Calculations on monoclinic C₄O₂Te₄ in P2₁/c with HSE06+D3 yield an average volume per atom of 24.1 A^3/atom.

With r2SCAN meta-GGA, we obtain for cubic Ni₂Si₃Ge in Pn-3m a ρ_calc of 5.578 g cm⁻³, an average nearest-neighbor distance ⟨d_NN⟩ of 2.367 Å, a lattice parameter a of 5.466 Å and a mean distance d_avg of the 8 nearest atoms from the Ni site of 2.367 Å.